DFT results

DFT-HSE06 predicts that the (100) surface of CaPd4In2 (I4/mcm) (7.9 Å film) has a WF of 4.2 eV.
DFT-PBEsol predicts that the (11-20) surface of RaCa2As2 (P-3m1) (9.7 Å film) has an ionisation energy of 3.6 eV.
DFT (LDA) gives a (1 1 0)-oriented full-Heusler PbPd2Sc surface (9.3 Å film) (remark: doubtful: it includes the strain energy of another functional's geometry) a surface energy per unit area of 1.2 J m-2.
SCAN+rVV10 predicts that Al2Au2Y (I4/mmm, No. 139) has a density of states N(E) averaged over approximately EF ± 0.4 eV of 0.456 states/eV per atom.
DFT (LDA) gives a (11-20)-oriented InZr2 surface (P6_3/mmc, No. 194) (10.0 Å film) (remark: doubtful: it includes the strain energy of another functional's geometry) a surface energy per unit area of 1.7 J m-2.
r2SCAN+SOC predicts that a (1 0 0)-oriented Sc2Ba2Sb2P surface (I4/mmm, No. 139) (12.3 Å film) has a density of states N(E) averaged over approximately EF ± 0.2 eV of 0.595 states/eV per atom.
HSEsol predicts that SnTi17 (Cmme, No. 67) (far pair) (remark: doubtful: it includes the strain energy of another functional's geometry) has a defect pairing energy (negative when pairing is favourable) of 0.089 eV.
DFT-PBEsol predicts that a neutral tellurium vacancy in Pb7SSe4Te2 (C2/m, No. 12) (42-atom cell, from the pure elements) has a formation energy E_f of 2.0 eV.
DFT-PBEsol gives neutral hydrogen in an interstitial position in In6Zr (Fm-3m, No. 225) (28-atom cell) a density of states N(E) averaged over approximately EF ± 0.4 eV of 0.522 states/eV per atom.
DFT-HSE06 predicts that AlAgNaBS4 (C2, No. 5) has a theoretical bandgap of 3.5 eV.
r2SCAN+rVV10 gives AlZn2MgCa (I-4m2, No. 119) a density of states N(E) averaged over approximately EF ± 0.4 eV of 0.452 states/eV per atom.
DFT-HSE06 predicts that Bi substituting for Si in MgAg2SiS4 (I-42m) (1 in 4) has a theoretical largest eigenvalue gap in the neighborhood of the Fermi level of 1.649 eV and a theoretical E_LUMO − E_HOMO of 0.000 eV.
SOGGA gives a neutral nitrogen antisite on the carbon site in Nb2CN (P-6m2, No. 187) (32-atom cell, from the pure elements) (remark: doubtful: it includes the strain energy of another functional's geometry) a formation energy E_f of -1.7 eV.
r2SCAN+D3(BJ)-ATM predicts that a neutral N vacancy (site 1 of 3) in Ti7CN6 (C2/m) (42-atom cell, from the pure elements) has a formation energy E_f of 3.2 eV.
PBEsol+D3(BJ) predicts that a (0 1 0)-oriented Ga6PAs5 surface (Cm, No. 8) (11.9 Å film) has an ionisation energy of 5.0 eV.
HSE06+BSE predicts that a sheet of CdHgTe2 (P21/c) (1 layer) has a ground-state direct-exciton binding energy of 0.504 eV and an optical gap (lowest bright exciton) of 1.684 eV.
DFT-HSE06 predicts that a gold substitutional on antimony in famatinite Cu3SbS4 (1 in 4) has a substitution energy E_sub of 2.7 eV.
DFT (LDA) gives the (100) surface of Mg2C3 (Pnnm) (13.2 Å film) an ionisation energy of 4.7 eV.
DFT-PBEsol gives a neutral mercury antisite on the strontium site in HgSrO2 (R-3m, No. 166) (28-atom cell) a mean radial displacement of the defect's first coordination shell (positive outward) of -0.066 angstrom and a max. displacement of host atoms of 0.071 angstrom.
DFT-HSE06 gives a (0 0 1)-oriented PdLaGe2 surface (Cmcm, No. 63) (6.6 Å film) a theoretical bandgap of 0.0 eV.
rSCAN gives W3NbTa2C6 (Cm, No. 8) a density of states N(E) averaged over approximately EF ± 0.4 eV of 0.498 states/eV per atom.
DFT-PBEsol gives B3PAsSb (Cm, No. 8) (remark: without LO-TO splitting) an ω_max(Γ) of 763 1/cm.
DFT-PBEsol gives a (0 0 1)-oriented γ-lithium iron(III) oxide surface (I4_1/amd, No. 141) (6.1 Å film) a WF of 4.5 eV.
v2-sregTM gives a (1 1 0)-oriented Sn3Te surface (P4/mmm, No. 123) (12.3 Å film) a WF of 4.0 eV.
HSE12 gives the (11-20) face of hafnium(IV) nitride (Hf3N4) (R-3m, No. 166) (5.1 Å film) an ionisation energy of 3.8 eV.
DFT-PBEsol predicts that a (0 0 1)-oriented Ag2Pd5 surface (C2/c, No. 15) (7.1 Å film) has a density of states N(E) averaged over approximately EF ± 0.2 eV of 1.647 states/eV per atom.
DFT-PBEsol gives a (1 0 0)-oriented Ni4Co4Mn surface (I4/mmm, No. 139) (14.8 Å film) a mean nearest-neighbour (NN) spacing of 2.397 angstrom, a film thickness t from the outermost nuclear positions of 13.43 angstrom and a min. internuclear distance of 2.309 angstrom.
SOGGA11 predicts that Ca2Au2PSb (P3m1) (remark: doubtful) has a density of states N(E) averaged over approximately EF ± 0.4 eV of 0.263 states/eV per atom.
OFR2 predicts that L12 Rh3Ta has a density of states N(E) averaged over approximately EF ± 0.4 eV of 0.612 states/eV per atom.
DFT-r2SCAN gives a scandium substitutional in iridium (Ir) (I4/mmm, No. 139) (1 in 36) a substitution energy E_sub of -2.4 eV.
DFT-r2SCAN gives AgPd11Cu4B2 (P4/mmm) (middle pair) a shortest Ag–Ag distance of 3.749 angstrom.
rVV10 gives a two-dimensional crystal of Mo2W3S5Se5 (Cm, No. 8) (2 layers) an energy of cleavage of 0.5 J m-2.